Simulation summary

crystal	space group	functional	G [GPa]	Young's modulus [GPa]
cubic Ba3BiI3	I4132, no. 214	r²SCAN+rVV10	8	21
monoclinic V2GeAs3	Cm, no. 8	DFT (r2SCAN)	82	195
hexagonal Lu3Ni7B2	P63/mmc, no. 194	DFT (r2SCAN)	83	212
hexagonal Sr3Sc4Zn10	P-6m2, no. 187	DFT (PBEsol)	22	57
rhombohedral La4Ru11Rh4GeAs48	R-3, no. 148	DFT (r2SCAN)	83	205
monoclinic NiP2	-	DFT (r2SCAN)	76	188
filled beta-Mn-type Mo3Pt2N	-	DFT (r2SCAN)	141	369
orthorhombic Cu(NO3)2	Cmc21, no. 36	r²SCAN+U+rVV10	10	26
Ca3Ga2	P42/mnm	DFT (r2SCAN)	21	53
orthorhombic BaNiO2	Pnma, no. 62	DFT (r2SCAN)	27	74
cubic Ti8C7	P4332, no. 212	DFT (r2SCAN)	177	421
ScMgNi4	F-43m	DFT (r2SCAN)	73	189
Al2WO6	P42/mnm	DFT (r2SCAN)	144	361
tetragonal WGe	P4/nmm, no. 129	DFT (r2SCAN)	151	368
rhombohedral Zr2C	R-3m, no. 166	r²SCAN+rVV10	67	170
tetragonal K9Hg5TlTe5	I-4, no. 82	DFT (r2SCAN)	10	24
rhombohedral BeReON2H	R3m, no. 160	r²SCAN+rVV10	107	279
β-Li2TiO3	C2/c, no. 15	DFT (r2SCAN)	80	196
cubic CeTh3O8	Pm-3m, no. 221	DFT (r2SCAN)	88	230
orthorhombic Pt11Ge6	Amm2, no. 38	DFT (r2SCAN)	36	101
triclinic NiAl2O4	P1, no. 1	r²SCAN+U	102	264
rhombohedral MnSeO4	R-3, no. 148	r²SCAN+U+rVV10	28	72
WMo2C2O2	R-3m	DFT (r2SCAN)	67	168
trigonal KAuIn2S4	P-3m1, no. 164	r²SCAN+rVV10	15	42